With AK13, we obtain for Ba₂CuSi₂O₇ (#113) (under an applied pressure of 6 GPa) a largest spin moment on one atom of 0.685 μB.

With r2SCAN+rVV10, we obtain for MnPt₂Se₆ (#12) (opposite spins on successive (010) layers) a largest spin moment on one atom of 3.391 μB and an energy relative to the ferromagnetic start of 11.18 meV per Mn atom.